Simulation summary

Q: What does DFT (LDA) give for a nanosheet of HfSeTe?
A: The N(E) within ~0.2 eV of EF is 0.242 states/eV per atom.

Task: estimate the PBEsol+D3 result for a nanosheet of In2Te3 (two layers, turned 180°, Te over Te).
Answer: N(E) within ~0.2 eV of EF 0.451 states/eV per atom

Task: estimate the DFT (LDA) result for a nanosheet of SiTe2.
Answer: N(E) within ~0.2 eV of EF 0.447 states/eV per atom

Task: estimate the DFT (LDA) result for a sheet of TaS2 (two layers, turned 180°, S over Ta).
Answer: N(E) within ~0.2 eV of EF 0.739 states/eV per atom and bilayer binding energy 0.329 J/m2